First-principles data

| formula | functional | electronic density of states near the Fermi level (within about 0.4 eV) [states/eV per atom] |
|---|---|---|
| Cu3Au-type CdPt$_{3}$ | r²SCAN | 0.777 |